Simulation summary

Formula & Space group & System & Functional & Remark & Result \\
\hline
TiSi & Pnma & dissolved Hf, chemical-potential range limited by precipitation of the pure elements or by vacancies forming spontaneously, without other compounds as competing phases & RPBE on r²SCAN geometries & the same calculation in r2SCAN missed its lab check & Q (V_Ti mechanism, equilibrium, Ti-rich, from the most stable site) 6.30 eV; equilibrium activation energy for diffusion by the Ti vacancy mechanism, relative to its most stable site (Si-rich limit) 4.83 eV \\
Ti2N & P42/mnm & dissolved Ca, chemical-potential range limited by precipitation of the pure elements or by vacancies forming spontaneously, without other compounds as competing phases & optB86b-vdW on r²SCAN geometries & the same calculation in r2SCAN missed its lab check & Q (V_Ti mechanism, equilibrium, Ti-rich, from the most stable site) 5.89 eV; equilibrium activation energy for diffusion by the Ti vacancy mechanism, relative to its most stable site (N-rich limit) 3.72 eV \\
TiSi2 & Cmcm & dissolved Mo, chemical-potential range limited by precipitation of the pure elements or by vacancies forming spontaneously, without other compounds as competing phases & r2SCAN & this method missed its lab check & Q (V_Ti mechanism, equilibrium, Ti-rich, from the most stable site) 8.29 eV; equilibrium activation energy for diffusion by the Ti vacancy mechanism, relative to its most stable site (Si-rich limit) 6.39 eV \\